First-principles data

formula, symmetry, case, method, remark, result
InBiPBr, -, sheet, MS2, -, work function Φ 4.85 eV
PbMgF4, Pmn21, -, LDA, -, cell volume per atom 12.3 Å³/atom
Mg2ZnO3, P-3m1, "+1.6% uniaxial strain along [0001], other dimensions held", PBEsol, without LO-TO splitting, highest phonon wavenumber at q = 0 (without LO–TO splitting) 601 cm⁻¹
Cr2PCl, P4mm, -, rev-vdW-DF2, -, net magnetization 0.00 Bohr magnetons per atom